{"compound": "orthorhombic Pb3SnSe3Te", "space_group": "Amm2", "system": "(001) plane strained biaxially by -1%", "method": "CAM-B3LYP", "remark": "doubtful: the run may have ended in a false, metastable or unconverged electronic or spin state", "calculated lowest direct bandgap [eV]": 0.693}
{"compound": "trigonal Hf2SnSSe5", "space_group": "P3m1", "system": "(0001) plane strained biaxially by -1%", "method": "r2SCAN0", "calculated lowest direct bandgap [eV]": 2.695}